First-principles data

Within r²SCAN+rVV10, Tl2ZnSnSe4 (I-42m) is found to have an electron effective mass m* of 0.43 m_0.
La2NTeF (I-4m2, no. 119) was studied in DFT-r2SCAN, where its electron effective mass m* equals 0.79 m_0.